Simulation summary

At the MACE-MPA-0 (machine-learned potential) level, BaMgAu$_2$ (space group #166) shows a ΔH$_f$ of -0.66 eV per atom.